Formula  Symmetry  Case  Functional  Remark  E − E(P3m1 order, 22% unlike pairs) [meV atom⁻¹]
W2SSe2Te  P3m1  P3m1 order with 13% unlike pairs  rev-vdW-DF2  doubtful: a label or description may not fit the structure that was computed  -5.597